DFT results

When an isolated Nb adatom on Ni(100) is calculated with RPBE, the nearest-neighbor Ni distance at the lowest-energy site is 2.33 angstrom, the height h at the preferred adsorption site, above the top atom of the clean surface is 1.51 angstrom, the q_Bader at the most stable adsorption site is 0.83 e and the magnitude of the Hirshfeld atomic spin population N↑ − N↓ of the adatom at the minimum-energy site is 0.33 μB.